* bare (0001)-oriented Ru, band of the scissor of CH2 bonded to O and Ru (one mode per cell) at the reacting site after the step OMe* → H2C=O* + H* (earlier: OMe is adsorbed alone), lateral cell size 1.0 nm²: rev-vdW-DF2 (remark: such values missed their lab check in r2SCAN+rVV10; the product may have lower forms) ω_harm 1398 cm^-1
* Q³ α-cristobalite SiO2(101) surface (4.9 SiOH nm⁻²), band of the C-C stretch of CH bonded to two C and Hf (the higher in wavenumber of 2 such; 2 modes per cell) at the reacting site after the step O-Hf(C5H5)(NMe2)(OH)* + H2O → O-Hf(C5H5)(OH)2* + HNMe2 (earlier: HfCp(NMe2)3 binds at O-H and loses NMe2 as HNMe2, then H2O replaces the grafted group's NMe2 with OH, releasing HNMe2), lateral cell size 1.6 nm²: DFT-PBEsol (remark: such values missed their lab check in r2SCAN+rVV10; the product may have lower forms) intensity-weighted centroid of the harmonic frequencies 1371 cm^-1
* β-Si3N4(0001) with 6.0 NH2 and 6.0 NH per nm², band of the scissor of NH2 bonded to Si (one mode per cell) at the reacting site after the step N-H* + HfCl4 → N-HfCl3* + HCl, 1.5 nm² cell: r²SCAN+rVV10 (remark: such values missed their lab check in r2SCAN+rVV10; the product may have lower forms) ω_harm 1555 cm^-1, harmonic vibrational frequency upon H-to-D isotopic substitution 1171 cm^-1
* hydroxylated α-Al2O3(0001), with 15.3 bridging OH per nm², band of the twist of CH2 bonded to two C (mixed with the wag of CH2 bonded to two C; C-C stretch of CH2 bonded to two C; the higher in wavenumber of 2 such; 2 modes per cell) at the reacting site after the step Ru(chd)(CO)3 → Ru(chd)(CO)2* + CO (chd = 1,3-cyclohexadiene), 1.4 nm² cell: rev-vdW-DF2 (remark: such values missed their lab check in r2SCAN+rVV10; the product may have lower forms) intensity-weighted centroid of the harmonic frequencies 1234 cm^-1
* MgO (space group Fm-3m, cubic), B-B pair (B_Mg–B_Mg), charge +2, Ci symmetry, local vibrational mode: the 6th highest of 8, mostly of atoms other than the defect's B and B: DFT-r2SCAN (remark: its lab check passed, but had no case like this) harmonic vibrational wavenumber 860 cm^-1, vibrational frequency in the harmonic approximation with boron-10 substituted for both of the defect's boron-11 atoms 863 cm^-1
* bare (111)-oriented Rh, loss peak (mostly the Si-H stretch of SiH bonded to Cl and two Rh) in the infrared difference spectrum (after less before, reacting groups only, field normal to the surface, 20 cm-1 line width) of the step SiH2Cl* → SiH2* + Cl* (earlier: SiH2Cl2 dissociates at its bond to Cl), lateral cell size 1.0 nm²: r²SCAN+rVV10 (remark: such values missed their lab check in r2SCAN+rVV10; the product may have lower forms) ω_harm 2195 cm^-1
* amorphous InGaZnO4 with 6.9 OH/nm², band of the bend of OH bonded to Hf and In (the lower in wavenumber of 2 such; one mode per cell) at the reacting site after the step O-HfCl3* + H2O → O-HfCl2(OH)* + HCl (earlier: HfCl4 binds at O-H and loses Cl as HCl), lateral cell size 1.2 nm²: r²SCAN+rVV10 (remark: such values missed their lab check in r2SCAN+rVV10; one small patch, and a learned potential made the glass; other bonds also changed, which the equation doesn't show; the product may have lower forms; less sure, as it couples to atoms that were held) ω_harm 452 cm^-1
* Si(111), with one OH on each top Si atom, band of the Si-O stretch of OH bonded to Si (5 modes per cell) at the reacting site before the step O-H* + SiMe3(NMe2) → O-SiMe3* + HNMe2, 1.2 nm² cell: r²SCAN+rVV10 (remark: an idealized termination) intensity-weighted centroid of the harmonic frequencies 833 cm^-1, harmonic vibrational frequency upon H-to-D isotopic substitution 834 cm^-1
* zinc-blende GaSb, Te-Si pair (Te_Sb–Si_Sb), charge 0, Cs symmetry, local vibrational mode: the 2nd highest of 3: DFT-r2SCAN harmonic vibrational wavenumber 360 cm^-1, harmonic mode frequency ω (64-site supercell, Brillouin zone sampled at one point) 365 cm^-1, wavenumber ν̃ in the harmonic approximation (Si-30 replacing Si-28 on the defect's Si site) 350 cm^-1
* bare (110)-oriented Mo, band of the rock of CH3 bonded to In and Mo (mixed with the Mo-C stretch of CH3 bonded to In and Mo; the lower in wavenumber of 2 such; one mode per cell) at the reacting site after the step InMe3 → InMe2* + Me*, lateral cell size 1.1 nm²: DFT-PBEsol (remark: such values missed their lab check in r2SCAN+rVV10; the product may have lower forms) ω_harm 621 cm^-1
* HfO2(-111) (monoclinic, hydroxylated, terminal OH 2.3/nm², bridging OH 2.3/nm²), band of the bend of OH bonded to two Hf (the highest in wavenumber of 4 such; one mode per cell) at the reacting site before the step O-H* + O-MoO2Cl* → (O)2MoO2* + HCl (earlier: MoO2Cl2 binds at O-H and loses Cl as HCl), lateral cell size 1.3 nm²: rev-vdW-DF2 (remark: such values missed their lab check in r2SCAN+rVV10; other bonds also changed, which the equation doesn't show) ω_harm 1036 cm^-1
* Ge(100)-(2×1), with one OH and one H on each dimer, and every OH on the same side of the row, band of the bend of OH bonded to Ge (mixed with the antisymmetric N-C stretch of CH3 bonded to N; rock of CH3 bonded to N; one mode per cell) at the reacting site after the step O-H* + Hf(NMe2)4 → O-Hf(NMe2)3* + HNMe2, 1.3 nm² cell: rev-vdW-DF2 (remark: the product may have lower forms) ω_harm 1067 cm^-1